Pd(001)/Bi2O3(−101) (bismite structure)
functional: r²SCAN+rVV10
interlayer distance at the interface: 2.15 Å

TiAl(101)/ZrO2(100) (polar orthorhombic hafnia structure)
functional: r²SCAN+rVV10
interlayer distance at the interface: 1.37 Å

Ni(111) on GeO2(0001) (quartz structure)
functional: r²SCAN+rVV10
interlayer distance at the interface: 2.78 Å

Ni(001)/SrO(001) (rock salt structure)
functional: r²SCAN+rVV10
interlayer distance at the interface: 2.36 Å